Simulation summary

[GGA-PBEsol] monoclinic ZnHg4SSeTe3 in Cm, #8: mean atomic volume = 29.7 Å^3/atom
[r²SCAN] cubic Mn4Co4BiSb3 in P-43m, #215, on the lattice of Mn4Rh4BiSb3 (remark: doubtful: the cells may be in different spin or electronic states, so their differences needn't come from the stated change; without LO-TO splitting): highest Γ-point phonon frequency = 202 cm-1
[LDA (VWN)] cubic Zn7P in Fm-3m, #225, on the lattice of Cu7P: N(E) within ~0.2 eV of EF = 0.261 states/eV per atom
[PBEsol+DMFT] hexagonal TaNi3 in P6_3/mmc, #194: highest long-lived on-site d-electron moment in the paramagnetic (PM) phase = 0.035 μB, max. instantaneous d moment = 1.035 μB, quasiparticle mass enhancement factor m*/mb = 1.174
[r²SCAN] tetragonal Y2ScInN4 in I4/mmm, #139: length of lattice vector a = 4.753 Å, unit-cell edge length c = 9.541 Å, density = 6.066 g/cm^3, ⟨dNN⟩ = 2.329 Å, minimum distance from N to its nearest neighbors = 2.248 Å, maximum first-shell bond length around nitrogen = 2.523 Å
[r²SCAN] cubic VZn3 in Fm-3m, #225: density = 7.265 g/cm^3, ⟨dNN⟩ = 2.637 Å, length of lattice vector a = 6.090 Å, average nearest-neighbor distance at the 12-coordinate Zn site = 2.773 Å
[GGA-PBEsol] Ta2GaC MAX phase: N(E) within ~0.2 eV of EF = 0.380 states/eV per atom
[LDA] rhombohedral Sn2InN in R3m, #160: N(E) within ~0.2 eV of EF = 0.388 states/eV per atom, mean Fermi speed = 7.915 10⁵ m/s
[MACE-MPA-0 (machine-learned potential)] MgScNO in Pmma: formation enthalpy = -2.25 eV atom⁻¹
[mBEEF] orthorhombic ScWO4 in Cmmm, #65 (remark: doubtful: it includes the strain energy of another functional's geometry): formation enthalpy = -2.80 eV atom⁻¹
[PET-MAD-S 1.6 (machine-learned potential)] hexagonal TiNbAl in P6_3/mmc, #194 (remark: without LO-TO splitting): highest Γ-point phonon frequency = 360 cm-1
[GGA-PBEsol] rhombohedral Ag2In3Al3 in R32, #155 (remark: doubtful): N(E) within ~0.2 eV of EF = 0.415 states/eV per atom
[HSE] tetragonal CuGaI4 in I-4, #82: lowest optical phonon frequency at Γ (imaginary shown as negative) = 31.05 cm-1
[r²SCAN] hexagonal LiSrSb in P-6m2, #187: formation enthalpy = -1.04 eV atom⁻¹
[PET-MAD-S 1.6 (machine-learned potential)] orthorhombic Zn2ZrO4 in Pbam, #55: GH = 62.01 GPa, modulus of elasticity (Hill average) = 165.7 GPa, isotropic Poisson ratio (VRH) = 0.336, polycrystalline longitudinal sound velocity = 6.600 km/s, transverse elastic wave velocity in the polycrystal = 3.283 km/s, Debye temperature from elastic constants = 481.9 K
[DD-r²SCANH] trigonal K3LuNb2O8 in P-3m1, #164: theoretical direct gap Eg,dir = 7.846 eV
[r²SCAN+D4] Li7O2I3 in I4/mmm: static εr = 10.9
[MACE-MPA-0 (machine-learned potential)] trigonal Ba3HfTi2O9 in P-3m1, #164: mean atomic volume = 13.7 Å^3/atom
[MACE-MPA-0 (machine-learned potential)] Ge2SiC in P-4m2, at 6 GPa (remark: doubtful: it relaxed to a cell whose proportions differ from the given one's by over 8%): mean atomic volume = 15.4 Å^3/atom
[GGA-PBEsol] trigonal GaAl5N6 in P31m, #157: theoretical direct gap Eg,dir = 3.696 eV
[r²SCAN] tetragonal NbPtAl2 in P4/mmm, #123: N(E) within ~0.2 eV of EF = 0.458 states/eV per atom, mean Fermi speed = 4.730 10⁵ m/s
[LAK] trigonal Mn2RuC6N6 in P-31m, #162 (remark: not the ground state): magnetic moment per atom = 0.67 μ_B/atom
[r²SCAN] orthorhombic TiSiC2 in Pmc2_1, #26: mean atomic volume = 11.5 Å^3/atom
[r²SCAN] tetragonal Cu2CdGeTe4 in I-42m, #121, at 1.5 GPa: mean atomic volume = 27.9 Å^3/atom